Crystal  Case  Theory  Total spin-up minus spin-down population of the H atoms [electrons]  Total spin-up minus spin-down population of the Hf atoms [electrons]  Total spin-up minus spin-down population of the O atoms [electrons]  Total spin-up minus spin-down population of the Y atoms [electrons]
monoclinic HfO2  Y_Hf-H_i pair, q = +1, S = 1/2, approximately C1 symmetry  DD-PBE0 on HSE06 geometries  0.00  -0.04  1.04  0.00